Computed values

| Formula | System | Theory | Remark | Result |
|---|---|---|---|---|
| W on Mo's site beside a vacancy of Te in free-standing monolayer 2H-MoTe2 | - | r²SCAN+rVV10 | the carrier is lower when delocalised; such values missed their lab check | transition level ε(+/0) measured from the VBM -0.46 eV; transition level ε(+/0) measured down from the CBM 1.64 eV; absolute (+1/0) transition level (vacuum level = 0) -5.54 eV |
| gas-phase dissociative ionization e⁻ + Fe(C2Me2)(CO)3 → Fe(CO)3 + MeC≡CMe⁺ + 2 e⁻ | C2Me2: 2-butyne | ωB97M-V//ωB97X-D3(BJ) | not checked against measurements; the double hybrid and the other functionals disagree | thermochemical onset at 0 K 10.85 eV |